r²SCAN+rVV10 gives Co2FeGa (P4/mmm, no. 123) a density of states within about 0.4 eV of the Fermi level of 0.541 states/eV per atom, a spin polarisation near the Fermi level of -23.61 % and a largest spin moment on one atom of 2.985 μB.
DFT-r2SCAN predicts that Mg2PbGeSb4 (I-4, no. 82) has a hole mass (harmonic mean over directions) of 0.115 m_e.